orthorhombic La2Pd3Si3 (Pmmn, No. 59) was studied in DFT-r2SCAN, where its bulk modulus B_0 equals 114 GPa. orthorhombic GaLa3O6 (Cmc2_1, No. 36) was studied in DFT-r2SCAN, where its bulk modulus B_0 equals 124 GPa.